Computed values

| Crystal | Space group | Case | Functional | Result |
|---|---|---|---|---|
| rhombohedral Bi2K6O | #148 | - | r2SCAN+rVV10 | formation enthalpy -0.68 eV atom⁻¹ |
| orthorhombic Au2Cu6Pt4Y | #71 | - | DFT-r2SCAN | net magnetic moment μ 0.00 μB/atom |
| tetragonal ordered AlSb0.5P0.5 | #115 | elements: metals | r2SCAN+rVV10 | lowest antisite pair formation energy 3.40 eV |
| monoclinic GaCd7Mg23CuO32 | #8 | - | r2SCANh | calculated electronic band gap 1.68 eV |
| Li3Hf9N11 | P63mc | - | DFT-r2SCAN | V/N 11.2 Å³/atom |
| trigonal IrTe | #164 | (0001) slab | r2SCAN+D4 | surface energy per unit area 0.20 J m-2 |
| tetragonal In4HgMgSe8 | #81 | - | DFT-HSE06 | calculated smallest valence-to-conduction band separation at the same k-point 1.81 eV; calculated electronic band gap Eg with SOC included 1.67 eV |
| Cs16Ag7In8RhCl48 | Fm-3m | - | HSEsol | calculated electronic band gap Eg with SOC included 1.27 eV; calculated density 4.14 g/cc; ΔE vs. competing phases 17 meV atom⁻¹ |
| Hf2Ta4C5 | C2 | - | DFT-r2SCAN | calculated density 13.79 g/cc; ΔE vs. competing phases 19 meV atom⁻¹; cohesive energy Ec 8.36 eV atom⁻¹; DOS at EF 0.14 per eV per atom |
| orthorhombic ThCeO4 | #65 | - | DFT-HSE06 | calculated electronic band gap 3.88 eV |
| tetragonal PdZn2K2O4 | #84 | - | r2SCAN, with faces that a learned potential relaxed and DFT didn't | formation energy of a 5 nm nanoparticle from MLIP-relaxed slabs (no DFT relaxation) -1.219 eV atom⁻¹ |
| Ac3Si6N11 | P4bm | - | DFT-r2SCAN | V/N 13.1 Å³/atom |
| orthorhombic UBa2O5 | #62 | - | DFT-r2SCAN | modulus of elasticity in shear 37 GPa; Young modulus 93 GPa |
| orthorhombic Mn2C | #58 | (0 1 1) slab | DFT-r2SCAN | WF 3.56 eV |
| Mg2NiO3 | P4/mmm | - | DFT-HSE06 | site magnetic moment (max.) 1.70 Bohr magnetons; magnetisation μ0M 0.00 T; magnetic energy difference ΔE = E_other − EFM (lowest-energy other order) -83 meV per magnetic atom |
| rhombohedral RhAgS2 | #166 | - | r2SCAN+rVV10 | calculated smallest valence-to-conduction band separation at the same k-point 1.17 eV |